| Crystal | Space group | Case | Theory | Remark | Formation energy [eV] |
|---|---|---|---|---|---|
| CSY2 | No. 166 | neutral V_C, vs. pure elements, 28 atoms/cell | DFT (r2SCAN) | - | 1.2 |
| SSe3W2 | No. 25 | neutral V_S, vs. pure elements, 24 atoms/cell | rVV10 | - | 3.4 |
| Y2FeIrGa4 | Amm2 | neutral Fe-on-Ga antisite (next to 1 Fe, 1 Ga and 2 Ir), 32-atom cell, from the pure elements | MACE-MPA-0 (machine-learned potential) | not the ground state | 1.1 |
| FeMnTi2 | No. 225 | neutral V_Ti, vs. pure elements, 32 atoms/cell | DFT-PBEsol | - | 4.8 |